When Ba3AlO4F in I4/mcm is calculated with G₀W₀@r2SCAN, the quasi-particle gap from single-shot GW is 6.38 eV.
We ran HSE06 hybrid DFT on YAg3Si2O7 in P63/m and found that its calculated band-gap energy is 2.96 eV.
When Ca4NiHf3O12 in P-1 is calculated with r2SCAN meta-GGA, the net magnetic moment μ is 0.00 μB/atom.
When Cu2O11Ta4 in #15 is calculated with r2SCAN meta-GGA, the volume is 12.3 Å³/atom.
When Cd2P5 in #216 is calculated with r2SCAN meta-GGA, the shear modulus is 29 GPa and the tensile modulus is 73 GPa.
We ran HSE06 hybrid DFT on LiFeO2 (lithium iron dioxide) in #186 and found that its calculated band-gap energy is 2.85 eV.
We ran r2SCAN+U on CaMn5O18Y6 in #4 and found that its ΔE_f is -3.08 eV atom⁻¹.
When KIr2Ge2 in I4/mmm is calculated with r2SCAN meta-GGA, the net magnetic moment μ is 0.00 μB/atom.
We ran r2SCAN meta-GGA on OTiZr3 in #221 and found that its incompressibility is 138 GPa.
When CuKNa4P2 in #166 is calculated with HSE06 hybrid DFT, the calculated smallest valence-to-conduction band separation at the same k-point is 1.62 eV.
When BeF4Mg in #63 is calculated with r2SCAN meta-GGA, the mean specific surface energy of the Wulff polyhedron is 0.58 J m-2, the area fraction of the dominant facet family in the Wulff shape is 50 %, the flatness of the equilibrium crystal habit is 1.17, the elongation of the Wulff shape is 1.07, the sphericity (Wulff construction) is 0.93 and the 5 nm particle formation energy is -3.585 eV atom⁻¹.
We ran r2SCAN+rVV10 on the (101) surface plane of In2S4Te in #87 and found that its γ_surf is 0.49 J m-2.
We ran r2SCAN meta-GGA on AlFe3Si2 in #123 and found that its net magnetic moment μ is 0.00 μB/atom.
When Fr3SbTe3 in #160 is calculated with r2SCAN+D4, the net magnetic moment μ is 0.00 μB/atom.
When the (112) surface of LaPtGa2 in Cmcm is calculated with r2SCAN meta-GGA, the γ_surf is 1.06 J m-2.
When ErKO6Si2 in #15 is calculated with r2SCAN meta-GGA, the self-trapped hole (STH) binding energy is 0.92 eV and the self-trapped hole level depth is 2.37 eV.
When the (001) surface plane of BaN2Zr in #129 is calculated with r2SCAN meta-GGA, the ionization potential (IP) is 2.21 eV.
When Ag8NbP7N16 in C2 is calculated with r2SCANh, the calculated band-gap energy is 2.79 eV.
We ran r2SCAN meta-GGA on AlGe3O9Sc in #2 and found that its shear modulus is 106 GPa and its tensile modulus is 274 GPa.
We ran r2SCAN+rVV10 on Ba4Ir in #141 and found that its proportion of the equilibrium crystal habit covered by {001} faces is 1 %.
When Nd2Ni12P7 in #174 is calculated with r2SCAN meta-GGA, the volumetric mass density is 7.61 g/cc, the energy relative to competing phases is 25 meV/atom and the N(E_F) is 0.44 per eV per atom.
We ran r2SCAN+rVV10 on Cs2InRhTe2Se2 in P2/m and found that its volumetric mass density is 5.82 g/cc, its energy relative to competing phases is 121 meV/atom and its E_coh is 3.39 eV atom⁻¹.
When Mg13Cu15Be5 in Cm is calculated with r2SCAN meta-GGA, the volume is 14.2 Å³/atom.
When ordered In0.2Al0.8N in #82 (temperature: 1600) is calculated with PET-MAD, by classical dynamics at 300 K, the α_L(300 K) from MD with a universal MLIP is 5.9 ×10⁻⁶ K⁻¹.